Task: estimate the r2SCAN result for cubic Cr-Cu compound CrCu3 (space group Pm-3m) (in the CrIr3 lattice).
Answer: bulk modulus B 81 GPa